DFT results

Formula	System	Theory	Remark	Binding energy E_b of the carbon 1s level with respect to the vacuum level of the surface without adsorbates (calibrated to one measured line) [eV]
OH-terminated amorphous SiO2 (4.1 OH nm⁻²)	C atom (in C3H10N, which has no bond to the surface; bonded to 3 H and C) of reacted HNEtMe (turned into C3H10N (with H from the slab, with no bond to the surface)), surface coverage 0.69 nm⁻²	PBEsol ΔSCF on r2SCAN+rVV10 geometries	its lab check passed, but had no case like this; one small patch, and a learned potential made the glass; the surface is metastable, as it has a lower form; other products may be lower	290.86